Computed values

[r2SCAN-L] Hf3Fe2Ni [P4/mmm], neutral Ni vacancy, 24-atom cell: electronic density of states near the Fermi level (within about 0.4 eV) = 0.704 states/eV per atom